Task: estimate the DFT-PBE result for Hg2P3 (space group C2/m).
Answer: density of states within about 0.2 eV of the Fermi energy 0.159 states/eV per atom

Q: What does rev-vdW-DF2 give for Mn2PBr (space group R3m) (remark: doubtful)?
A: The density of states within about 0.2 eV of the Fermi energy is 0.541 states/eV per atom and the DOS spin polarization near EF is -23.31 %.

Task: estimate the WC result for Co3Ag3Sn2 (space group R3m).
Answer: density of states within about 0.2 eV of the Fermi energy 0.815 states/eV per atom, DOS spin polarization near EF -48.12 % and largest on-site spin moment 1.536 Bohr magnetons

Q: What does PBE+D3(BJ) give for ReMoS2Se2 (space group P-6m2)?
A: The density of states within about 0.2 eV of the Fermi energy is 0.453 states/eV per atom, the DOS spin polarization near EF is 13.56 % and the largest on-site spin moment is 0.408 Bohr magnetons.

Task: estimate the DFT-PBE result for Cs2AuInBr6 (space group P4/mmm).
Answer: density of states within about 0.2 eV of the Fermi energy 0.094 states/eV per atom

Task: estimate the DFT-PBE result for Fe5Co2 (space group C2/m).
Answer: density of states within about 0.2 eV of the Fermi energy 0.673 states/eV per atom, DOS spin polarization near EF -9.86 % and largest on-site spin moment 2.571 Bohr magnetons

Task: estimate the DFT-PBEsol result for HfZr2Ti2N5 (space group R3m) (+0.8% biaxial strain in the (0001) plane).
Answer: density of states within about 0.2 eV of the Fermi energy 0.362 states/eV per atom, total energy per atom referenced to zero strain 2.080 meV atom⁻¹ and average in-plane normal stress (+ tensile, − compressive) 3.826 GPa

Q: What does DFT (LDA) give for Au3Ag3Sn2 (space group P-6m2) (remark: doubtful)?
A: The density of states within about 0.2 eV of the Fermi energy is 0.261 states/eV per atom.